## loss of one Cl atom from adsorbed AlHCl2 to the Ni(111) surface, leaving AlHCl* and Cl*
RPBE//rev-vdW-DF2 results
remark: this method puts whole depositions too far uphill
ΔE of reaction with adsorbates at infinite separation: -0.10 eV

## amorphous In2O3, O atom (bonded to 3 In; 2.67 Å from the defect) at an O vacancy (charge +2; the missing O was bonded to 4 In; nearest metals In at 2.3 Å, In at 2.5 Å, In at 2.5 Å, In at 2.6 Å and In at 3.1 Å)
HSE06 on r²SCAN geometries results
remark: such values missed their lab check; a learned potential made the glass
oxygen-17 quadrupolar coupling C_Q: 4.41 MHz

## GaInO<sub>4</sub>Zn (P2/m, no. 10), Tc-for-Ga substitution, no cation disorder, net spin moment per supercell 2 μB in charge state +2 and 3 μB in charge state +1
HSE06 + one-dimensional multiphonon theory results
remark: such values missed their lab check badly, and real capture can be far faster
direct nonradiative multiphonon hole capture cross section at room temperature, initial charge state +1: 8.8e-21 cm²
direct nonradiative multiphonon hole capture cross section at T = 150 K, initial charge state +1: 2.9e-22 cm²
direct nonradiative multiphonon hole capture cross section at T = 450 K, initial charge state +1: 5.6e-20 cm²
direct multiphonon hole capture coefficient at room temperature for the defect in charge state +1: 7.2e-14 cm³/s
apparent activation energy Eσ for hole capture at charge +1, from the cross-section near 300 K: 0.12 eV

## cubic copper (Fm-3m), Ti-Cl pair (Ti on Cu's site and Cl on Cu's site), 108-site supercell
RPBE on rescaled r²SCAN geometries results
remark: the same calculation in r2SCAN missed its lab check on indium's pairs in Cu and Ag
binding energy Eb in the most energetically favorable arrangement identified (positive values indicate attraction): 0.249 eV

## aqueous conversion of [In(C6H4O2)(H2O)4]⁺ (octahedral, singlet, ligand bound by 2 phenolic O) to [In(C6H5O2)(OH)(H2O)4]⁺ (octahedral, singlet, ligand bound by 1 phenolic O, protonated at phenolic O), balanced by liquid water; ligand, in any protonation state: catecholate
r²SCAN-D4/SMD//B3LYP-D4 with no outer waters results
remark: not checked against measurements
standard Gibbs free energy change at 25 °C: 23.3 kJ/mol

## CH3 adsorbed on Ir(111)
rev-vdW-DF2 results
remark: this method missed its lab check
adsorption energy, with more negative values meaning stronger binding: -2.22 eV
reaction energy of formation from gaseous CH4 and gaseous H2: 0.24 eV

## the gas-phase reaction ZrCl3(NMe2) → ZrHCl3 + MeN=CH2
transition-state theory on r²SCAN-D4//PBE0-D3(BJ) results
remark: not checked against measurements; the saddle lies below the separated products
log10 of the high-pressure-limit rate constant in s⁻¹ at 200 °C: -8.2
log10 of the high-pressure-limit rate constant in s⁻¹ at 300 °C: -4.0
log10 of the high-pressure-limit rate constant in s⁻¹ at 400 °C: -1.4

## clean C54-TiSi2(001), reaction Hf(NMe2)4 → Hf(NMe2)3* + NMe2* (Hf(NMe2)4 = tetrakis(dimethylamido)hafnium) at a full inhibitor layer of aniline (bound by aniline → C6H6N* + H*; 4.5 per nm²), less one molecule per cell,, 1.57 nm² cell, gas at 10 Pa
transition-state theory on optB88-vdW//r²SCAN+rVV10 results
remark: not checked against measurements; other bonds change too; the product can fall back, so it assumes a further step that takes 1 s; the slab has a lower form; with estimated vibrations
log10 of the site-normalised net rate (s⁻¹) at 150 °C, parallel reactions not considered: -16.5
log10 of the site-normalised net rate (s⁻¹) at 250 °C, parallel reactions not considered: -16.9
log10 of the site-normalised net rate (s⁻¹) at 350 °C, parallel reactions not considered: -17.2